Simulation summary

TaCo2Al (space group Fm-3m) | PBEsol+DMFT | largest long-lived d-shell local moment in the paramagnetic state 0.494 μB | largest unscreened (instantaneous) d-shell local moment 1.456 μB